rock salt AlN with Ca on 25% of the cation sites and Ge on 25% of the cation sites, stress-free, one quasi-random Al24Ca12Ge12N48 cell; DFT (PBEsol) (remark: the same calculation in r2SCAN+rVV10 missed its lab check); energy difference from the wurtzite phase, E − E<sub>wurtzite</sub> 294.5 meV per formula unit